## reaction MoO2(acac)2(g) + 1/2 CH3OH(g) → Mo(s) + 4 CH3CHO(g) + 5/2 CO(g), acac: acetylacetonate
RPBE//rev-vdW-DF2 results
remark: this method missed its lab check, putting depositions too far uphill
electronic reaction energy: 4.71 eV
reaction free energy with each gas at 1 bar (200 °C): 0.23 eV
reaction free energy with each gas at 1 bar (300 °C): -0.61 eV
reaction free energy with each gas at 1 bar (400 °C): -1.44 eV

## TiN (100), bare, reaction RuCp2 → C10H9Ru* + H* (by C-H scission, on the surface's metal atoms; RuCp2 = bis(cyclopentadienyl)ruthenium) at a full inhibitor layer of acetic acid (bound by AcOH → C2H3O2* + ½ H2; 5.6 per nm²), less one molecule per cell,, 1.78 nm² cell, gas at 10 Pa
transition-state theory on r2SCAN+rVV10 results
remark: not checked against measurements; assumes that the H is carried off; from a constrained structure, not a true saddle; other bonds change too; with estimated vibrations
log10 of the net rate per site in s⁻¹, ignoring competing reactions (150 °C): -4.9
log10 of the net rate per site in s⁻¹, ignoring competing reactions (250 °C): -3.7
log10 of the net rate per site in s⁻¹, ignoring competing reactions (350 °C): -3.0

## amorphous In-Ga-Zn oxide (In:Ga:Zn = 2:1:2), O atom (neighbours Ga at 1.83 Å (which has 4 O), Ga at 1.86 Å (5 O), Zn at 2.11 Å (5 O); 3.39 Å from the defect) at an O vacancy (charge 0; the missing O was bonded to 2 In and 2 Zn; nearest metals In at 2.0 Å, In at 2.2 Å, Zn at 2.6 Å, Zn at 3.1 Å and In at 3.7 Å)
r²SCAN results
remark: such values missed their lab check; a learned potential made the glass; it may ionize in a larger cell
quadrupole coupling C_Q of ¹⁷O: 3.64 MHz
field-gradient asymmetry η: 0.35

## gaseous PbBr3, name: lead tribromide
binary-encounter-Bethe (BEB) theory on Hartree-Fock orbitals with an ωB97M-V threshold results
remark: not checked against measurements; too low, as an outer core shell is left out
total electron-impact ionization cross section at 70 eV: 15.2 Å²
total electron-impact ionization cross section at 100 eV: 14.1 Å²
total electron-impact ionization cross section at 200 eV: 10.4 Å²
total electron-impact ionization cross section at 500 eV: 5.78 Å²
total electron-impact ionization cross section at 1000 eV: 3.42 Å²